Pb on Bi's site in BiI3 (space group P-31m) (in equilibrium with the phases into which the crystal would decompose) was studied in r2SCAN+rVV10 with HSE06 band edges, where its formation energy in the -1 charge state with the Fermi level at the valence band maximum equals 2.02 eV. Within DFT-HSE06, Ga_Si–V_Si in 4H-SiC (space group P63mc) (remark: Ga_Si–v_Si can rearrange into a lower defect) is found to have a spin magnetic moment in the -2 charge state of 3 μ_B. scheelite SrWO4 (space group I41/a) was studied in r2SCAN with HSE06 band edges, where its p-type Fermi-level pinning energy relative to the valence band maximum equals 1.23 eV. C_O–In_Hf in baddeleyite-type HfO2 was studied in DFT-r2SCAN (remark: the host may rearrange around C_O–In_Hf(+2)), where its metastable ε(2+/+) − E_v equals 2.26 eV.